Computed values

optB88-vdW run on ZrSnSe4 (space group P2/m) (remark: doubtful: it includes the strain energy of another functional's geometry) finished: E_f = -0.8 eV atom⁻¹
r²SCAN run on monoclinic Ag2As2S3TeSe2 (space group Cm) (remark: doubtful: it includes the strain energy of another functional's geometry) finished: E_f = 0.0 eV atom⁻¹
WC run on cubic Ti2SrBaO6 (space group Fm-3m) (remark: doubtful: it includes the strain energy of another functional's geometry) finished: E_f = -3.2 eV atom⁻¹
optB86b-vdW run on HgZnS2 (space group R3m) (remark: doubtful: it includes the strain energy of another functional's geometry) finished: E_f = -0.5 eV atom⁻¹
PBE run on HfZrN2Cl2 (space group R3m) (remark: doubtful: it includes the strain energy of another functional's geometry) finished: E_f = -2.0 eV atom⁻¹
PBE+D3(BJ) run on monoclinic Mo2W2S7Se (space group Pm), two-dimensional crystal, 1 layer finished: E_f = -0.8 eV atom⁻¹
MACE-MPA-0 (machine-learned potential) run on tetragonal CdHgTe2 (space group I-42d) finished: E_f = -0.3 eV atom⁻¹
PBE run on orthorhombic SnZnMgO4 (space group Imma) finished: E_f = -1.8 eV atom⁻¹